1. trigonal NiAs2O6 (P-31m): r2SCAN+U modulus of rigidity (G) 96 GPa, modulus of elasticity 244 GPa
2. orthorhombic Zr3Co (Cmcm), spin polarisation off: DFT (r2SCAN) modulus of rigidity (G) 35 GPa, modulus of elasticity 93 GPa